Computed values

N incorporated on the As sublattice at the AlAs-on-GaAs(001) interface, 0.78×10¹⁴ per cm²; DFT (r2SCAN); interface segregation energy with respect to a bulk-like site in GaAs: -1.25 eV; interface segregation energy with respect to a bulk-like site in AlAs: -0.02 eV; change in the band discontinuities ΔE_v and ΔE_c (AlAs minus GaAs): 0.00 eV
C in place of Si at the interface of SiO2 on Si(111), graded model, 0.49×10¹⁴ per cm²; DFT (r2SCAN) (remark: an idealized interface; this method failed its lab check); segregation energy relative to bulk silicon: -0.47 eV; dopant-induced potential step at the SiO2/Si interface (positive when SiO2 bands rise relative to Si): -0.02 eV